First-principles data

At the DFT (r2SCAN) level, CaTiTa2V2Co2Ru3Sb6 [P3m1] (temperature: 300) shows a phonon thermal conductivity κph in the direction where it is highest, from the Boltzmann equation with r2SCAN at room temperature of 8.95 W m-1 K-1, an isotope-pure κph at room temperature, averaged over directions (BTE, r2SCAN) of 7.04 W m-1 K-1, a four-phonon scattering fraction for heat-carrying modes at room temperature from the Boltzmann transport equation with r2SCAN of 3.2 %, a κ-weighted median phonon MFP (r2SCAN, BTE, 300 K) of 52.9 nm, an aa component of the lattice thermal conductivity tensor at room temperature (BTE with r2SCAN force constants) of 8.95 W m-1 K-1 and a κ_lat,b (300 K, BTE, r2SCAN) of 8.95 W m-1 K-1.
At the r2SCAN+rVV10 level, Au21Pt4Sb4Sc25Sn21 [R3m, No. 160] (temperature: 300) shows a phonon thermal conductivity κph in the direction where it is highest, from the Boltzmann equation with r2SCAN at room temperature of 9.14 W m-1 K-1, an isotope-pure κph at room temperature, averaged over directions (BTE, r2SCAN) of 8.44 W m-1 K-1, a four-phonon scattering fraction for heat-carrying modes at room temperature from the Boltzmann transport equation with r2SCAN of 3.8 %, a κ-weighted median phonon MFP (r2SCAN, BTE, 300 K) of 204.5 nm, an aa component of the lattice thermal conductivity tensor at room temperature (BTE with r2SCAN force constants) of 8.04 W m-1 K-1 and a κ_lat,b (300 K, BTE, r2SCAN) of 8.04 W m-1 K-1.